First-principles data

Calculations on a surface Cu atom (bonded to 2 H and O, and to C of the adsorbate; 0.6 Å below the adsorbate-free surface's top heavy atom) beside reacted AlMe2(OiPr) (split into C4H10AlO (on Cu and O) and CH3 (on O)) on clean Cu2O(111) (coverage 0.81 per nm²) with r2SCAN ΔSCF on r2SCAN+rVV10 geometries (remark: its lab check passed, but had no case like this; another termination may be more stable; the surface is metastable, as it has a lower form; includes a rearrangement of the slab; other products may be lower; less sure for a transition metal in a compound) yield a core-level Cu 2p3/2 binding-energy shift (relative to the substrate's own line) of 0.63 eV, an initial-state part of the Cu 2p3/2 shift (relative to the substrate's own line) of 0.07 eV and a final-state (screening) part of the Cu 2p3/2 shift (relative to the substrate's own line) of 0.56 eV.